Computed values

compound, symmetry, theory, remark, mixing energy relative to CsAlC2O6 and CsAlC2S6 in the R-3 structure [meV atom⁻¹]
AlCsC2S3O3, P1, SevenNet-0 (machine-learned potential), doubtful: the cell and its end members may not have kept one structure, 38.37